Simulation summary

| Crystal | System | Method | Remark | Areal density of contacts from the film's Y to the electrode's Zr [per nm²] | Shortest length of contacts from the film's Y to the electrode's Zr [Å] | Mean length of contacts from the film's Y to the electrode's Zr [Å] |
|---|---|---|---|---|---|---|
| a shorted capacitor of wurtzite Al0.75Y0.25N (0001) between Zr-ended ZrN(111) electrodes | 8 cation planes thick, ordered alloy with zigzag chains of the rarer cation, rock-salt ZrN strained to fit the film, abrupt single-domain model, at the interface that the polarization points toward | r²SCAN+rVV10 | not checked against measurements | 8.1 | 3.33 | 3.35 |